Computed values

Crystal	Theory	Remark	Result
reaction MoCpN(CO)* → MoCpN* + CO* on Mo(110)	rev-vdW-DF2	this method missed its lab check	barrier height from the adsorbed reactant to the transition state 0.82 eV
CH3CH(CH3)NCHCHNC(CH2)CH3* → CH3CH(CH3)NCHCNC(CH2)CH3* + H* step on the Ni-terminated δ-Ni2Si(100) slab (axes b < a < c)	rev-vdW-DF2	this method missed its lab check	barrier height from the adsorbed reactant to the transition state 0.87 eV; energy of the activated complex relative to the reactant in the gas phase -2.20 eV